Task: estimate the r²SCAN+rVV10 result for the Pb_Ag defect in AgSrAs (P6_3/mmc, No. 194) (1 in every 8 substituted) (remark: doubtful: it includes the strain energy of another functional's geometry).
Answer: energy of substitution 1.69 eV

Q: What does PET-OMat-S (machine-learned potential) give for the (11-20) face of 3R-CuLaO2 (7.7 Å slab)?
A: The surface energy per unit area is 0.68 J/m^2.